DFT results

Task: estimate the LAK + Boltzmann transport with a constant mean free path result for Mg2Pb (Pnma) (r2SCAN structure, axes b < a < c) (remark: not checked against measurements).
Answer: [ρ(B) − ρ(0)]/ρ(0) (orbital, B ⊥ J, mean of three axes, Bλ = 100 T nm) 3.3 %, [ρ(B) − ρ(0)]/ρ(0) (orbital, B ⊥ J, mean of three axes, Bλ = 1000 T nm) 71 %, longitudinal orbital magnetoresistance Δρ/ρ at Bℓ = 100 T nm, averaged over three axes 1.2 % and longitudinal orbital magnetoresistance Δρ/ρ at Bℓ = 1000 T nm, averaged over three axes 12 %

Q: What does rev-vdW-DF2//r2SCAN+rVV10 give for the reaction N-H* + SiMe3Cl → N-SiMe2Cl* + CH4 (first ligand exchange) on (0001) surface of β-Si3N4 covered by 6.0 NH2 and 6.0 NH per nm² (surface cell area 1.50 nm²) (remark: not checked against measurements)?
A: The adsorption energy before reaction, E(adsorbed) − E(separated) is -0.40 eV, the reaction energy ΔE, separated reactants → separated products is -1.00 eV, the reaction energy ΔE, separated reactants → adsorbed products (before desorption) is -1.14 eV and the ΔE_des of the gaseous product is 0.14 eV.

Q: What does HSE06 hybrid DFT give for Al on Si's site next to a vacancy of Si in diamond cubic Si (Fd-3m) (net spin 1 μB at charge 0 and 2 μB at charge -1) (remark: the spin is unsure; such barriers missed their lab check, and real ones can be far lower)?
A: The classical activation energy for electron capture at charge 0, from the CC diagram is 0.59 eV.

Task: estimate the DFT-LDA result for wurtzite ZnO with Sr on 25% of the cation sites (stress-free, one quasi-random Zn36Sr12O48 cell, uniform polarization reversal through the layered hexagonal structure) (remark: not checked against measurements).
Answer: ferroelectric switching barrier 144.4 meV per formula unit, E_reversed − E_initial (dopants fixed in place) 10.4 meV per formula unit and P_sp (half the switching charge along c) 74.2 μC cm⁻²

Q: What does rev-vdW-DF2 give for SiCl3CH2CHCH2(ads) → CH2CHCH2(ads) + SiCl3(ads) on mixed-terminated (Co/Si) CoSi2(110) (remark: this method missed its lab check; only an estimate, as no saddle converged)?
A: The forward barrier E_a,fwd, referenced to the adsorbed reactant is 1.04 eV and the transition-state level on the energy profile, with the gas-phase reactant as zero is -0.35 eV.

Task: estimate the B2GP-PLYP-D3(BJ)//ωB97X-D3(BJ) result for the gas-phase dissociative ionization e⁻ + NbF3Cl2 → NbF3Cl + Cl⁺ + 2 e⁻ (remark: not checked against measurements).
Answer: thermochemical threshold at 0 K 16.39 eV

Q: What does HSE06 hybrid DFT give for Sr on Ba's site in rhombohedral BaTiO3 (R3m) (with the pure elements as reservoirs) (remark: not checked against measurements)?
A: The ΔH_f (E_F = E_VBM + E_g/2) is -0.11 eV, the ground-state defect charge for E_F − E_V = E_g/2 is 0.00 e and the E_f(q = 0, E_F = E_VBM) is -0.11 eV.

Task: estimate the LAK result for L12 HfRh3 (remark: not checked against measurements).
Answer: total Fermi surface area, summed over both spins 40.7 Å⁻², average carrier speed at the Fermi level 5.87 ×10⁵ m/s and N(E_F) 0.755 states/(eV atom)